Q: What does LDA give for ZrS2 [C2/m]?
A: The volume per atom is 21.2 Å3/atom.